{"formula": "La2PbS4", "sg": "I-42d", "xc": "HSE06 with spin-orbit coupling", "difference between the direct and fundamental band gaps (HSE06+SOC) [eV]": 0.27, "SOC-induced band gap narrowing (HSE06) [eV]": 0.25}